Simulation summary

Within SevenNet-0 (machine-learned potential), Au₃Sn₂Sb₂ (space group C2/m, no. 12) (remark: without LO-TO splitting) is found to have a highest zone-center phonon frequency of 131 cm⁻¹. Ca₂Pt₂In (100) (space group C2/c, no. 15) (9.7 Å thick film) was studied in DFT-r2SCAN, where its work function equals 3.23 eV. The (001) surface of AgIn4 (space group I4/m) (4.9 Å film) was studied in N12, where its surface energy equals 0.48 J/m². Within r2SCAN+D3(BJ)+SOC, a selenium-for-phosphorus substitution in BaInP (space group Pnma, no. 62) (1-in-8 replacement) is found to have a density of states within about 0.4 eV of the Fermi level of 0.254 states/eV per atom. CsK₂Cl₃ (space group Immm, no. 71) was studied in DFT-HSE06, where its formation energy equals -2.07 eV per atom. Within PET-OMat-S (machine-learned potential), a neutral As vacancy (next to 2 B) in In2B2PAs3 (space group Cm) (32-atom cell, from the pure elements) is found to have a formation energy of 0.10 eV. Within DFT-HSE06, BaAg₃In (100) (space group I4mm, no. 107) (10.0 Å thick film) is found to have a density of states within about 0.2 eV of the Fermi level of 0.307 states/eV per atom. Within HSE12s, Heusler NbNi₂Sn (110) (13.0 Å thick film) (remark: doubtful: it includes the strain energy of another functional's geometry) is found to have a surface energy of 1.86 J/m². Within DFT-r2SCAN, ScPd₄Au (space group Cmmm, no. 65) is found to have a lattice constant a of 4.053 Å, a lattice constant b of 11.60 Å, a lattice constant c of 4.067 Å, a density of 11.59 g/cm³, a mean distance to the nearest neighbour of 2.784 Å and a shortest distance between two atoms of 2.779 Å. Within PET-OMat-S (machine-learned potential), CdAlSbS (space group R3m) is found to have a shear modulus (Hill average) of 22.18 GPa, a Young's modulus (Hill average) of 57.58 GPa, an elastic constant C11 of 80.86 GPa, an elastic constant C12 of 31.70 GPa, an elastic constant C13 of 27.24 GPa and an elastic constant C33 of 93.58 GPa. Hf₂TaNbGe₂ (001) (space group Immm, no. 71) (22.0 Å thick film) was studied in SevenNet-l3i5 (machine-learned potential), where its surface energy equals 1.33 J/m². A zinc-for-iron substitution (site 2 of 2) in HFeO₂ (space group P1, no. 1) (1-in-16 replacement) was studied in revPBE0 (remark: doubtful: the run may have ended in a false, metastable or unconverged electronic or spin state), where its calculated widest gap near the Fermi level equals 2.157 eV, its calculated gap between filled and empty levels equals 2.157 eV and its net spin moment of the cell equals 2 μB. TiVRuSn (space group F4̄3m, no. 216) was studied in DFT (LDA), where its density of states within about 0.2 eV of the Fermi level equals 0.532 states/eV per atom, its mean Fermi velocity equals 2.043 10⁵ m/s, its spin polarisation near the Fermi level equals -16.91 % and its largest spin moment on one atom equals 2.065 μB. Within DFT-r2SCAN, LaRuSbO₆ (112̄0) (space group P312, no. 149) (10.5 Å thick film) is found to have a largest spin moment on one atom of 1.159 μB. Within GAM, a titanium-for-hafnium substitution in HfNi₂ZnAl₄ (space group I4/mmm, no. 139) (1-in-4 replacement) (remark: doubtful: it includes the strain energy of another functional's geometry) is found to have a substitution energy of -0.01 eV. Au4In4Te3Se5 (space group P1) was studied in WC (remark: doubtful: it includes the strain energy of another functional's geometry), where its energy of mixing from AuInTe2 and AuInSe2 in the I-42m structure equals 2.131 meV/atom. Within LDA (VWN), a two-dimensional crystal of TaPdNiTe₃ (space group P2₁/m, no. 11) (2 monolayers) is found to have a density of states within about 0.2 eV of the Fermi level of 0.397 states/eV per atom. V₂MoMn (110) (space group Fm3̄m, no. 225) (8.3 Å thick film) was studied in DFT-HSE06, where its work function equals 4.72 eV. Within EV93, RbCl₃ (100) (space group P1̄, no. 2) (16.5 Å thick film) is found to have a calculated band gap of 2.44 eV. A neutral Au-on-Al antisite in Pd4Au3Al (space group I4/mmm) (32-atom cell, from the pure elements) was studied in DFT-r2SCAN, where its formation energy equals 2.16 eV. Within DFT (LDA), TiRh₈ (space group I4/mmm, no. 139) is found to have a density of states within about 0.4 eV of the Fermi level of 1.270 states/eV per atom. Within DFT-r2SCAN, the (100) surface of Ti3GaC (space group P4/mbm) (11.6 Å film) is found to have a surface energy of 2.36 J/m². A germanium-for-indium substitution in Pd₃In (space group Pm3̄m, no. 221) (1-in-8 replacement) was studied in DFT-r2SCAN, where its lattice constant a equals 3.987 Å, its mean distance from the doped site to its 12 nearest neighbours equals 2.776 Å and its change in volume per atom equals -0.928 %. Within DFT (LDA), TiWO₃ (100) (space group C2/m, no. 12) (10.4 Å thick film) (remark: doubtful: it includes the strain energy of another functional's geometry) is found to have a surface energy of 1.64 J/m². Ag₅InF₈ (space group I4̄, no. 82) was studied in optB88-vdW (remark: doubtful), where its calculated widest gap near the Fermi level equals 0.228 eV. Within DFT-HSE06, a neutral selenium monovacancy (next to 2 Te) in BaTeSe (space group Imm2, no. 44) (36-atom supercell, referenced to the pure elements) (remark: doubtful: it includes the strain energy of another functional's geometry) is found to have a formation energy of 0.90 eV. Within r2SCAN+D3(BJ), a two-dimensional crystal of Sc₂O₂ClBr (space group Pmm2, no. 25) (2 monolayers) (remark: doubtful) is found to have an ionization potential of 7.77 eV. Within WC, olivine manganese(III) phosphate (remark: not the ground state) is found to have a largest spin moment on one atom of 3.635 μB. Au substituting for Cu (site 2 of 2) in BaCu3O4 (space group Cmmm) (1 in 12) was studied in DFT-r2SCAN (remark: doubtful: it includes the strain energy of another functional's geometry), where its substitution energy equals 0.98 eV. Within DFT-r2SCAN, In2Ga3AlSb6 (space group Pm) is found to have a lattice constant a of 7.692 Å, a lattice constant b of 4.437 Å and a lattice constant c of 10.88 Å. Within r2SCAN+rVV10, a sheet of Ge6SnSe8 (space group R-3) (2 layers) is found to have an ionization potential of 5.57 eV. Within DFT-r2SCAN, a rhenium-for-tungsten substitution in tungsten diarsenide (WAs₂) (space group C2/m, no. 12) (1-in-12 replacement) is found to have a density of states within about 0.4 eV of the Fermi level of 0.364 states/eV per atom.